PBEsol on r²SCAN+rVV10 geometries gives a free-standing (111) film of 5 cation layers cut from cubic (Fm-3m) HfO2 (with 2 × (O replaced by 2 F) on each face per 44 Å² cell) (remark: not checked against measurements; the film left that phase as it relaxed, and what it became depends on the search) a slab excess energy over the bulk crystal and isolated HF and H₂O at 0 K, divided by the combined area of both faces of -0.550 J/m^2, an E − E_ref (ref.: bulk monoclinic P21/c with isolated HF and H₂O at 0 K) of 52.5 meV per cation and a magnitude of the vacuum-level step across the film of 0.00 eV.

PBEsol on r²SCAN+rVV10 geometries gives a free-standing (001) film of 6 cation layers cut from polar orthorhombic (Pca21) Hf0.5Zr0.5O2 (polar axis c, Hf and Zr in alternate planes, with 1 × (O replaced by 2 F) on each face per 26 Å² cell, faces named by its polarization as cut) (remark: not checked against measurements; the film left that phase as it relaxed, and what it became depends on the search) a slab excess energy over the bulk crystal and isolated HF and H₂O at 0 K, divided by the combined area of both faces of -0.150 J/m^2, an E − E_ref (ref.: bulk monoclinic P21/c with isolated HF and H₂O at 0 K) of 14.6 meV per cation and a vacuum-level shift on going from the negatively to the positively polarised face of 0.00 eV.

HSE06 on r²SCAN+rVV10 geometries predicts that a vacuum-separated ZrO₂ (001) slab containing 6 cation planes and constructed from the tetragonal structure (space group P42/nmc) (indexed on a 3.6 × 3.6 × 5.2 Å cell, in-plane lattice relaxed, with areas as cut, bare) (remark: not checked against measurements; the film left that phase as it relaxed, and what it became depends on the search) has a slab energy in excess of the bulk crystal divided by the total area of both surfaces of 0.669 J/m^2 and an energy above the bulk monoclinic (P21/c) polymorph of 275.1 meV per cation.